Calculated properties

Crystal  Symmetry  Case  Theory  Remark  Result
Nb3Au2  I4/mmm, No. 139  (001) in-plane biaxial strain of +2.4%  DFT-LDA  -  electronic DOS in a window of about ±0.2 eV centered on the Fermi energy 0.650 states/eV per atom; strain energy per atom 18.19 meV per atom; half-trace of the in-plane stress tensor (compression negative) 7.119 GPa
SrCaNCl  R3m, No. 160  -  PET-MAD-S 1.6 (machine-learned potential)  without LO-TO splitting  ω_max(Γ) 404 cm^-1
HgZnSTe  I2_12_12_1, No. 24  -  PET-MAD-S 1.6+D3(BJ) (machine-learned potential)  -  Hill shear modulus 19.64 GPa; VRH Young's modulus 52.59 GPa; ν (Hill average) 0.339; polycrystalline longitudinal elastic wave velocity vl 3.469 km/s; isotropic aggregate VS 1.714 km/s; elastic Debye temperature θD 192.3 K
V3Ni  Pm-3n  -  r2SCAN meta-GGA  -  electron-phonon interaction constant lambda 0.865; electronic mean free path ℓ at 300 K 1.772 nm
KSrAs  F-43m  on the lattice of KSrP  QSGW  -  calculated E_gap 2.45 eV
PdSe2  Pa-3  +2.25% biaxial strain in the (001) plane, other dimensions held  GGA-PBEsol  doubtful: the k-mesh, or the interpolation on it, may be too coarse  shortest Se–neighbor distance in the first coordination shell 2.446 angstrom
Cs2KRuH6  Fm-3m, No. 225  -  HSE06 hybrid DFT  doubtful: the run may have ended in a false, metastable or unconverged electronic or spin state  electronic DOS in a window of about ±0.2 eV centered on the Fermi energy 0.745 states/eV per atom; spin polarization near the Fermi level -100 %
Ga3Al2PAs4  R3m, No. 160  -1.6% [11-20] uniaxial strain  PET-OMat-S+D3(BJ) (machine-learned potential)  -  average volume per atom 22.1 Å³/atom
Cu3Al2NiO6  C2/m, No. 12  -  PET-OMat-S (machine-learned potential)  -  bulk modulus B 155 GPa
NaCuC2  P4/mmm  -  GGA-PBEsol  -  Hill shear modulus 22.89 GPa; VRH Young's modulus 58.93 GPa; elastic constant C11 42.74 GPa; elastic constant C12 14.53 GPa; elastic constant C13 3.27 GPa
Rb2Li2MgZnSe4  C222, No. 21  -  r2SCAN+D3(BJ)-ATM  doubtful  directionally averaged hole effective mass (harmonic mean) 1.105 m₀
Cd6STe5  C222, No. 21  -  r2SCAN meta-GGA  -  average volume per atom 33.4 Å³/atom